At the PET-OMat-S (machine-learned potential) level, Cs2AuAlH6 [Cm] shows a polycrystalline shear modulus in the Voigt-Reuss-Hill approximation of 3.37 GPa, an isotropic Young's modulus in the Voigt–Reuss–Hill (VRH) scheme of 8.78 GPa, a ν (Hill average) of 0.303, a polycrystalline P-wave velocity of 1.800 km s⁻¹, a transverse acoustic velocity v_T in polycrystalline form of 0.956 km s⁻¹ and a θ_D^el of 112.9 K.
At the PET-OMAD-S (machine-learned potential) level, ordered AgAlSe1.5Te0.5 [C2] shows a polycrystalline shear modulus in the Voigt-Reuss-Hill approximation of 16.78 GPa, an isotropic Young's modulus in the Voigt–Reuss–Hill (VRH) scheme of 45.68 GPa, a ν (Hill average) of 0.361, a polycrystalline P-wave velocity of 3.867 km s⁻¹, a transverse acoustic velocity v_T in polycrystalline form of 1.801 km s⁻¹ and a θ_D^el of 205.3 K.
According to PET-OMat-S (machine-learned potential), half-Heusler TiIrAs has a polycrystalline shear modulus in the Voigt-Reuss-Hill approximation of 48.81 GPa, an isotropic Young's modulus in the Voigt–Reuss–Hill (VRH) scheme of 132.9 GPa, a second-order elastic constant C11 of 203.3 GPa, a second-order elastic constant C12 of 138.1 GPa, a second-order elastic constant C44 of 63.95 GPa and a ν (Hill average) of 0.361.
According to PET-OMAD-S (machine-learned potential), Y3Ag2In [P4/mmm] has a polycrystalline shear modulus in the Voigt-Reuss-Hill approximation of 25.61 GPa, an isotropic Young's modulus in the Voigt–Reuss–Hill (VRH) scheme of 67.93 GPa, a second-order elastic constant C11 of 83.81 GPa, a second-order elastic constant C12 of 55.09 GPa, a second-order elastic constant C13 of 55.65 GPa and a second-order elastic constant C33 of 85.91 GPa.
According to PET-OMat-S (machine-learned potential), Sr2PdGa3 [P-6m2] has a polycrystalline shear modulus in the Voigt-Reuss-Hill approximation of 19.19 GPa, an isotropic Young's modulus in the Voigt–Reuss–Hill (VRH) scheme of 49.53 GPa, a second-order elastic constant C11 of 87.03 GPa, a second-order elastic constant C12 of 41.68 GPa, a second-order elastic constant C13 of 29.36 GPa and a second-order elastic constant C33 of 33.94 GPa.
According to PET-MAD-S 1.6 (machine-learned potential), RbLi2InBr6 [R-3] has a polycrystalline shear modulus in the Voigt-Reuss-Hill approximation of 7.43 GPa, an isotropic Young's modulus in the Voigt–Reuss–Hill (VRH) scheme of 19.00 GPa, a second-order elastic constant C11 of 32.78 GPa, a second-order elastic constant C12 of 9.96 GPa, a second-order elastic constant C13 of 6.94 GPa and a second-order elastic constant C33 of 20.19 GPa.
According to MACE-MPA-0 (machine-learned potential), TiOs2Ge [Fm-3m] has a polycrystalline shear modulus in the Voigt-Reuss-Hill approximation of 121.3 GPa, an isotropic Young's modulus in the Voigt–Reuss–Hill (VRH) scheme of 326.1 GPa, a second-order elastic constant C11 of 504.0 GPa, a second-order elastic constant C12 of 273.6 GPa, a second-order elastic constant C44 of 125.5 GPa and a ν (Hill average) of 0.345.
At the SevenNet-0 (machine-learned potential) level, Na2SiSO6 [R3] shows a polycrystalline shear modulus in the Voigt-Reuss-Hill approximation of 58.51 GPa, an isotropic Young's modulus in the Voigt–Reuss–Hill (VRH) scheme of 149.4 GPa, a second-order elastic constant C11 of 257.0 GPa, a second-order elastic constant C12 of 96.11 GPa, a second-order elastic constant C13 of 32.46 GPa and a second-order elastic constant C33 of 194.5 GPa.
According to MACE-MPA-0 (machine-learned potential), ordered Ba0.8Ca0.2Se [R-3m] has a polycrystalline shear modulus in the Voigt-Reuss-Hill approximation of 23.47 GPa, an isotropic Young's modulus in the Voigt–Reuss–Hill (VRH) scheme of 59.02 GPa, a second-order elastic constant C11 of 70.02 GPa, a second-order elastic constant C12 of 24.61 GPa, a second-order elastic constant C13 of 27.84 GPa and a second-order elastic constant C33 of 64.42 GPa.
At the PBEsol level, ordered Cd0.25Hg0.75S0.25Se0.25Te0.5 [Amm2] shows a polycrystalline shear modulus in the Voigt-Reuss-Hill approximation of 13.10 GPa, an isotropic Young's modulus in the Voigt–Reuss–Hill (VRH) scheme of 35.99 GPa, an ω_max(Γ) of the simulation cell of 226.8 1/cm, a ΔH_mix relative to Hg4SSeTe2 (Amm2) and Cd4SSeTe2 (Amm2) of -1.867 meV/atom, a ν (Hill average) of 0.374 and a polycrystalline P-wave velocity of 2.974 km s⁻¹.
At the r²SCAN level, AlP [Cmc2_1] shows a polycrystalline shear modulus in the Voigt-Reuss-Hill approximation of 50.66 GPa, an isotropic Young's modulus in the Voigt–Reuss–Hill (VRH) scheme of 128.2 GPa, an ω_max(Γ) of the simulation cell of 439.7 1/cm, a ν (Hill average) of 0.265, a polycrystalline P-wave velocity of 8.217 km s⁻¹ and a transverse acoustic velocity v_T in polycrystalline form of 4.645 km s⁻¹.
According to PBEsol, Sr2CaInO [P4/mmm] has a polycrystalline shear modulus in the Voigt-Reuss-Hill approximation of 30.37 GPa, an isotropic Young's modulus in the Voigt–Reuss–Hill (VRH) scheme of 74.36 GPa, a second-order elastic constant C11 of 68.55 GPa, a second-order elastic constant C12 of 23.14 GPa, a second-order elastic constant C13 of 35.41 GPa and a second-order elastic constant C33 of 87.38 GPa.
According to PET-OMAD-S (machine-learned potential), ScAg2Zn [Fm-3m] has a polycrystalline shear modulus in the Voigt-Reuss-Hill approximation of 22.32 GPa, an isotropic Young's modulus in the Voigt–Reuss–Hill (VRH) scheme of 62.12 GPa, a second-order elastic constant C11 of 104.9 GPa, a second-order elastic constant C12 of 91.05 GPa, a second-order elastic constant C44 of 46.23 GPa and a ν (Hill average) of 0.392.
At the PBEsol level, cubic perovskite CsMgCl3 shows a polycrystalline shear modulus in the Voigt-Reuss-Hill approximation of 21.98 GPa, an isotropic Young's modulus in the Voigt–Reuss–Hill (VRH) scheme of 54.69 GPa, a second-order elastic constant C11 of 64.22 GPa, a second-order elastic constant C12 of 21.35 GPa and a second-order elastic constant C44 of 22.35 GPa.
According to PET-MAD-S 1.6 (machine-learned potential), Mo4SnGeC2 [P-6m2] has a polycrystalline shear modulus in the Voigt-Reuss-Hill approximation of 85.36 GPa, an isotropic Young's modulus in the Voigt–Reuss–Hill (VRH) scheme of 222.2 GPa, a second-order elastic constant C11 of 313.8 GPa, a second-order elastic constant C12 of 150.7 GPa, a second-order elastic constant C13 of 130.1 GPa and a second-order elastic constant C33 of 246.0 GPa.
According to PBEsol, K3SbS3 [R3m] has a polycrystalline shear modulus in the Voigt-Reuss-Hill approximation of 4.25 GPa, an isotropic Young's modulus in the Voigt–Reuss–Hill (VRH) scheme of 11.65 GPa, a second-order elastic constant C11 of 19.74 GPa, a second-order elastic constant C12 of 6.15 GPa and a second-order elastic constant C13 of 15.74 GPa.